Calculated properties

Au3AgZn2 in P4/mmm by MACE-MPA-0 (machine-learned potential) => ΔH_f -0.2 eV atom⁻¹
Ta2TiMoP4 in P3m1 by HSE06 => ΔH_f -1.0 eV atom⁻¹
ScNaSSe in R3m by LAK (remark: doubtful: it includes the strain energy of another functional's geometry) => ΔH_f -1.8 eV atom⁻¹
ReB2-type RuB2 in P63/mmc by rev-vdW-DF2 (remark: doubtful: it includes the strain energy of another functional's geometry) => ΔH_f -0.3 eV atom⁻¹
In5Al3N4Sb4 in R3m by r²SCAN => ΔH_f -0.1 eV atom⁻¹
MgCdSn2O6 in R3 by LDA (remark: doubtful: it includes the strain energy of another functional's geometry) => ΔH_f -2.1 eV atom⁻¹
Si3Ge3N8 in R-3m by RPA@r2SCAN => ΔH_f -0.6 eV atom⁻¹
Li2AgPS4 in I-42m by r2SCAN+D4 => ΔH_f -0.9 eV atom⁻¹
BeCd2Zn2Te5 in R3m by r2SCAN+SOC (remark: doubtful: it includes the strain energy of another functional's geometry) => ΔH_f -0.5 eV atom⁻¹
TlSe-type KInS2 in I4/mcm by optB88-vdW => ΔH_f -1.2 eV atom⁻¹
Fe4AlGe3 in Im-3m by MACE-MPA-0 (machine-learned potential) => ΔH_f -0.1 eV atom⁻¹
NaLiAl2Te4 in I-4 by GGA-PBEsol => ΔH_f -0.6 eV atom⁻¹